First-principles data

formula; case; method; remark; common logarithm of the forward reaction rate coefficient (per second, from the adsorbed state) at 250 °C
bare W(110); "reaction [C2H5S]* + HfCl4 → Cl* + [C2H5S]HfCl3* at a full inhibitor layer of diethyl sulfide (bound by Et2S → C2H5S* + C2H5*; 2.7 per nm²), 1.48 nm² cell, gas at 10 Pa"; transition-state theory on optB88-vdW//r²SCAN+rVV10; "not checked against measurements; from a constrained structure, not a true saddle; the top may be a constrained point on the way into the layer; with estimated vibrations"; 8.1
OH-terminated amorphous HfO2 (6.7 OH nm⁻²); "reaction HfCl4 → HfCl3* + Cl* at a full inhibitor layer of isopropanol (bound by iPrOH + OH* → C3H7O* + H2O; 5.0 per nm²), 1.19 nm² periodic slab, gas held at 10 Pa"; transition-state theory on rev-vdW-DF2//r²SCAN+rVV10; "not checked against measurements; from a constrained structure, not a true saddle; one patch of a glass that a learned potential made; with estimated vibrations"; -2.1
bare Cu(111); "reaction [C6H5S]* + Ru(tmm)(CO)3 → [C6H5S]Ru(tmm)(CO)2* + CO (Ru(tmm)(CO)3 = tricarbonyl(trimethylenemethane)ruthenium) at a full inhibitor layer of benzenethiol (bound by PhSH → C6H5S* + ½ H2; 5.4 per nm²), 1.48 nm² cell, gas at 10 Pa"; transition-state theory on rev-vdW-DF2//r²SCAN+rVV10; "not checked against measurements; from a constrained structure, not a true saddle; with estimated vibrations"; -80.6
amorphous SiO2 with 4.1 OH per nm²; "reaction [C6H5O]* + HfCl4 → Cl* + [C6H5O]HfCl3 at a full inhibitor layer of phenol (bound by phenol + OH* → C6H5O* + H2O; 4.1 per nm²), less one molecule per cell,, 1.45 nm² cell, gas at 10 Pa"; transition-state theory on rev-vdW-DF2//r²SCAN+rVV10; "not checked against measurements; an unconfirmed saddle; one patch of a glass that a learned potential made; the slab has a lower form; with estimated vibrations"; -1.1
clean (0001) surface of ruthenium; "reaction RuO4 → RuO3* + O* at a full inhibitor layer of acetic acid (bound by AcOH → C2H3O2* + ½ H2; 7.6 per nm²), 1.57 nm² periodic slab, gas held at 10 Pa"; transition-state theory on optB88-vdW//r²SCAN+rVV10; "not checked against measurements; each molecule is taken to wait as the bound ion; from a constrained structure, not a true saddle; the adsorbed precursor is ionized, so this holds only at about one per cell; the inhibitors move aside, over an unknown barrier; the top may be a constrained point on the way into the layer; with estimated vibrations"; -2.4